DFT results

crystal	symmetry	theory	magnetic moment [μB/atom]
As2SeS2	Pmn21	r²SCAN+rVV10	0.00
TiRh2Pt5BeSi	I4mm	r²SCAN	0.00
LaSiN2H	Pca21	PBEsol	0.00
LaB2N3	P21	r²SCAN	0.00
WO3	P2	r²SCAN	0.00
InSn2Te2Se	Imm2	r²SCAN	0.00
In3SnO6	Ia-3	r²SCAN	0.00
ordered LiAg2AsTe0.5S3.5	Pm	r²SCAN	0.00
Na2ZnGeO4	Pmn21	HSE06	0.00
PbBiSbTe	R3m	r²SCAN	0.00
MgBeMo3O8	P3m1	HSE06	0.00
La6CuCd2	P-62m	PBEsol	0.00
MgBe2AlN3	R3m	HSE06	0.00
SiO(SO3)	Pnma	r²SCAN+rVV10	0.00
MgH2	Cmce	HSE06+D3	0.00
Tl2LuSc5Te10	C2/m	HSE06	0.00